## BiCrTeO6 (P-31c)
r2SCAN+U shifted to the HSE06 gap results
n_∞: 2.15
high-frequency dielectric constant: 4.61
refractive index at a wavelength of 589 nm: 2.21
optical anisotropy Δn in the long-wavelength limit: 0.042
birefringence (λ = 589 nm): 0.045
Abbe no.: 24

## RbScGeCl6 (P312)
r2SCAN+rVV10 results
electron DOS mass m_de: 25 m₀
CB effective density of states at 300 K: 3.2e+21 cm^-3
CB1–CB2 separation: 0.00 eV
m_h: 18 m₀
hole DOS effective mass: 16 m₀
valence-band effective DOS at 300 K: 1.6e+21 cm^-3

## Zr2Ir2Ge (C2/c)
r2SCAN results
intensity reflection coefficient at 450 nm: 50 %
intensity reflection coefficient at 550 nm: 50 %
intensity reflection coefficient at 633 nm: 53 %
intensity reflection coefficient at 650 nm: 53 %

## Ba2Ni2Ag (Immm)
r2SCAN results
imaginary part of the interband dielectric function at 0.5 eV: 33
imaginary part of the interband dielectric function at 0.75 eV: 29
imaginary part of the interband dielectric function at 1 eV: 24
imaginary part of the interband dielectric function at 1.25 eV: 22
imaginary part of the interband dielectric function at 1.5 eV: 18
imaginary part of the interband dielectric function at 2 eV: 16

## YRuIrGe2 (I-4m2)
r2SCAN results
DOS at the Fermi level (SOC included): 0.34 per eV per atom

## LaBiZnFeO6 (Pc)
r2SCAN+U results
m_e*: 2.50 m₀

## Hf2Ta4Ge3C3 (C2/c)
r2SCAN results
ħω_p: 4.06 eV
rms band velocity at the Fermi level: 4.42 ×10⁵ m/s
ρ_0λ product: 15.3 ×10⁻¹⁶ Ω m²
lowest free-carrier plasma energy: 2.76 eV
largest principal plasma frequency: 4.64 eV
best-axis ρλ: 12.0 ×10⁻¹⁶ Ω m²

## Ca10Pt7Si3 (P6_3/mcm)
r2SCAN results
interstitial electron count per f.u.: 0.03

## MgMnO(PO4) (Cc)
r2SCAN+U results
antiferromagnetic ordering temperature: 30 K
mean-field ordering temperature: 63 K
Curie–Weiss temperature: 55 K
spin wave (SW) bandwidth W_SW: 16 meV
fastest spin-wave speed: 1.0 km s⁻¹
slowest magnon speed: 0.33 km s⁻¹

## Rb2TcI4Br2 (C2/m)
r2SCAN+rVV10 results
valence-band separation E_v1 − E_v2 within the VBM spin channel: 0.27 eV

## C5H8N4OS (P2_1/c)
r2SCAN+rVV10 shifted to the HSE06 gap results
n_∞: 1.76
high-frequency dielectric constant: 3.10
refractive index at a wavelength of 589 nm: 1.80
optical anisotropy Δn in the long-wavelength limit: 0.233
birefringence (λ = 589 nm): 0.255
Abbe no.: 27

## NiAsF (P2/m)
r2SCAN results
E_f: -1.05 eV per atom

## WNiPt6 (I4/mmm)
r2SCAN results
tungsten electric field gradient (V_zz): -10.4 ×10²¹ V/m²
EFG asymmetry parameter η at the W site: 0.00
nickel electric field gradient (V_zz): -5.43 ×10²¹ V/m²
EFG asymmetry parameter η at the Ni site: 0.00
magnitude of the Ni quadrupole coupling constant: 21.3 MHz
highest Ni NQR frequency: 10.6 MHz

## CoNi8Rh4 (C2/m)
r2SCAN results
cobalt electric field gradient (V_zz): 1.60 ×10²¹ V/m²
EFG asymmetry parameter η at the Co site: 0.74
magnitude of the Co quadrupole coupling constant: 16.3 MHz
highest Co NQR frequency: 3.29 MHz

## C22H18O8 (P-1)
r2SCAN+rVV10 results
m_e*: 4.40 m₀

## Cs3TlMn2Br9 (P-3m1)
r2SCAN+U+rVV10 results
shortest Mn–Br distance: 2.64 Å
shortest Tl–Br distance: 2.92 Å
shortest Cs–Br distance: 3.86 Å

## Ti2Ni2Ga (P4_2/mnm)
r2SCAN results
nickel electric field gradient (V_zz): 2.82 ×10²¹ V/m²
EFG asymmetry parameter η at the Ni site: 0.60
magnitude of the Ni quadrupole coupling constant: 11.0 MHz
highest Ni NQR frequency: 5.83 MHz
gallium electric field gradient (V_zz): 7.16 ×10²¹ V/m²
EFG asymmetry parameter η at the Ga site: 0.00

## Rb3NaIrO4 (C2/c)
r2SCAN results
calculated minimum direct band gap: 1.23 eV
calculated E_gap with SO coupling: 1.07 eV

## Ba6As3Br2Cl (P-3m1)
r2SCAN+rVV10 results
atomic volume: 37.3 Å3/atom

## Ba4TiSb4 (P42/nmc)
r2SCAN+rVV10 results
VB1–VB2 splitting: 0.00 eV

## Nb6AlSn (Amm2)
r2SCAN results
DOS at the Fermi level (SOC included): 0.52 per eV per atom

## Sr3YIn4 (P4/mmm)
r2SCAN results
yttrium electric field gradient (V_zz): 4.55 ×10²¹ V/m²
EFG asymmetry parameter η at the Y site: 0.00

## GeTeSe (P1)
r2SCAN+rVV10 results
Bader partial charge averaged over Ge sites: 0.70 e
Bader partial charge averaged over Te sites: -0.18 e
Bader partial charge averaged over Se sites: -0.52 e

## RhPtAl2 (P4/mmm)
r2SCAN results
intensity reflection coefficient at 450 nm: 39 %
intensity reflection coefficient at 550 nm: 46 %
intensity reflection coefficient at 633 nm: 56 %
intensity reflection coefficient at 650 nm: 58 %